Simulation summary

Ba2SrAu in Cmcm by r²SCAN → Ba-5d N(E$_{F}$) per eV per Ba atom 1.08, Sr-4d N(E$_{F}$) per eV per Sr atom 0.70, Au-5d N(E$_{F}$) per eV per Au atom 0.035
Ta2PtTe6 in C2/m by r2SCAN+rVV10 → cell volume per atom 27.4 Å³/atom
Co$_{2}$Rh$_{4}$Ir$_{5}$ in C2/m by r²SCAN → formation energy 0.02 eV per atom
CsRb$_{3}$Na$_{8}$ in P3m1 by r²SCAN → cesium electric field gradient (V$_{zz}$) -0.74 ×10²¹ V/m², η of the EFG at Cs 0.00, modulus of the cesium nuclear quadrupole coupling e²Qq/h 0.061 MHz, highest Cs NQR frequency 0.013 MHz
Na$_{3}$PtGa$_{3}$O$_{8}$ in R$\bar{3}$m by r²SCAN → cell volume per atom 11.1 Å³/atom
La3MgAl2 in P-3m1 by r²SCAN → bare Drude plasma energy 2.03 eV, lowest unscreened intraband plasma energy over electric-field directions 1.82 eV, lowest plasmon energy 5.01 eV, −ε$_{1}$/ε$_{2}$ at 633 nm 0.03, solar absorptance of an opaque sample 40 %, luminous transmittance of a 10 nm thick film 17 %
C8H8AgN3O3 in P-1 by r2SCAN+rVV10 → effective electron mass at 23° to the [1$\bar{1}$1] direction 2.5 m_0, effective electron mass at 19° to the [1$\bar{1}$$\bar{1}$] direction 5.6 m_0
Tl3OsBr2Cl6 in C2/m by r2SCAN+rVV10 shifted to the HSE06 gap → real part of the refractive index at 589 nm with the electric field 12° off the a axis 1.86, b-axis refractive index at 589 nm 2.08, RI at 589 nm (15° from the c axis) 2.11